Computed values

According to PBEsol + Landauer transport, N occupying an interstitial site at the CsCl-type NiAl Σ5 (210)/[001] symmetric tilt grain boundary (solute coverage 5.45 atoms/nm²) (remark: the same calculation in r2SCAN missed its lab check on pure metals' clean boundaries; the solute changed the boundary's structure; may not be converged) has an increase in resistance-area product over the clean boundary of 0.921 fΩ m², a specific resistance of 1.70 fΩ m², a 1 − T̄ (T̄ = mean electron transmission probability) of 63.5 % and a Landauer conductance per unit area of 0.3729 ×10¹⁵ S/m².